First-principles data

r2SCAN+rVV10 gives the Al1 Ir1 Sc2 (1 1 0) surface (P4/mmm, No. 123) (7.0-Å-thick slab) a DOS within ~0.2 eV of EF of 0.649 states/eV per atom. LDA predicts that a neutral selenium monovacancy (site 2 of 2) in Al1 La5 Se8 (I-4, No. 82) (supercell of 28 atoms) has a calculated largest spacing between adjacent energy levels near the Fermi level of 0.297 eV and a calculated energy of the lowest unoccupied state relative to the highest occupied state of 0.000 eV.